Calculated properties

The K_Al defect in AlAs was studied in r²SCAN, where its nearest-neighbour distance d_NN of K (neighbour: As), charge +1 equals 2.92 angstrom, its off-centre displacement of the K atom at charge +1 equals 1.24 angstrom, its nearest-neighbour distance d_NN of K (neighbour: As), charge 0 equals 2.89 angstrom, its off-centre displacement of the K atom at charge 0 equals 1.24 angstrom, its nearest-neighbour distance d_NN of K (neighbour: As), charge -1 equals 2.79 angstrom and its off-centre displacement of the K atom at charge -1 equals 0.97 angstrom.